Density: calculated and measured

### kroehnkite Na2Cu(SO4)2·2H2O
| source | value | notes |
|---|---|---|
| DFT (r2SCAN) | 2.94 g/cm³ | calculated |
| r2SCAN+U | 2.95 g/cm³ | calculated |
| experiment | 2.95 g/cm³ | kroehnkite, calculated from X-ray cell |

### CaAs3 (P-1)
| source | value | notes |
|---|---|---|
| DFT (r2SCAN) | 4.69 g/cm³ | calculated |
| r2SCAN+rVV10 | 4.78 g/cm³ | calculated |
| experiment | 4.78 g/cm³ | CaP3 type, X-ray density, X-ray diffraction |

### NaSi3BO8 (P-1)
| source | value | notes |
|---|---|---|
| DFT (r2SCAN) | 2.78 g/cm³ | calculated |
| DFT-PBEsol | 2.74 g/cm³ | calculated |
| r2SCAN+rVV10 | 2.82 g/cm³ | calculated |
| experiment | 2.78 g/cm³ | reedmergnerite, measured specific gravity |
| experiment | 2.77 g/cm³ | reedmergnerite, calculated from unit cell, X-ray |
| experiment | 2.776 g/cm³ | reedmergnerite |

### Sb2XeF14 (P-1)
| source | value | notes |
|---|---|---|
| r2SCAN+rVV10 | 4.35 g/cm³ | calculated |
| experiment | 3.98 g/cm³ | single crystal, calculated from X-ray cell, X-ray diffraction |